DFT results

| formula | space group | theory | heat of formation [eV per atom] |
|---|---|---|---|
| Zr5V2H13 | I-4m2, tetragonal | r2SCAN meta-GGA | -0.51 |
| Li2CuF5 | C2/c, monoclinic | r2SCAN meta-GGA | -2.41 |